Simulation summary

* α-Si3N4 (P31c), interstitial Pd atom: DFT-HSE06 nearest-neighbour Pd–N distance, charge state +2 2.10 Å, nearest-neighbour Pd–N distance, charge state +1 2.22 Å, nearest-neighbour Pd–N distance, charge state 0 2.31 Å, nearest-neighbour Pd–N distance, charge state -2 2.33 Å, nearest-neighbour Pd–Si distance, charge state -4 2.35 Å